PET-OMat-S (machine-learned potential) run on tetragonal ZrNbSi₂As₂ (#99) finished: V/N = 17.3 Å3/atom
DFT (PBEsol) run on rhombohedral Ca₂LaTaO₆ (#148), (0001) plane strained biaxially by +1.6% finished: computed bandgap energy = 3.59 eV
DFT (PBEsol) run on MnFeZn4 (P4/mmm) finished: unit-cell parameter a = 2.626 angstrom, c-axis lattice parameter = 11.14 angstrom, theoretical density = 8.047 g/cm³, average nearest-neighbour interatomic distance = 2.581 angstrom
SevenNet-l3i5 (machine-learned potential) run on orthorhombic Mg₂GaSi (#38), -0.75% axial strain in the [100] direction finished: strain energy = 0.184 meV/atom, σ_uniaxial (tensile > 0) = -0.405 GPa
SevenNet-0 (machine-learned potential) run on cubic Cs₃OI (#221), using the Rb₃OI cell parameters (remark: without LO-TO splitting) finished: ω_max(Γ) = 158 cm-1
HSE06 hybrid DFT run on A15 V₃Sn, (001) plane strained biaxially by +1% finished: computed bandgap energy = 0.00 eV [experimental value: unstrained V3Sn (A15, Pm-3n): band gap = 0 eV (a metal, no gap)]
vdW-DF3-opt2 run on MgCdI2 (P63/mmc) (remark: without LO-TO splitting) finished: ω_max(Γ) = 283 cm-1
HSE06+BSE run on double perovskite Sr₂AlTaO₆ (#225), -2.4% axial strain in the [001] direction finished: electron–hole binding energy of the lowest direct excitonic state = 0.590 eV, n_BSE(589 nm) = 2.114
rVV10 run on CdI2-type SiS₂ finished: softest optical mode frequency at q = 0 (negative if unstable) = 221.8 cm-1
WC run on orthorhombic Si₃Al₅ (#65), using the Ga₃Al₅ cell parameters finished: density of states within about 0.2 eV of the Fermi energy = 0.431 states/eV per atom
HSE06 hybrid DFT run on Rb4HCl3 (Cmmm), at 6 GPa finished: computed bandgap energy = 5.27 eV
MACE-MPA-0 (machine-learned potential) run on Cs₂NaFeCl₆ double perovskite (#225) finished: softest optical mode frequency at q = 0 (negative if unstable) = 33.64 cm-1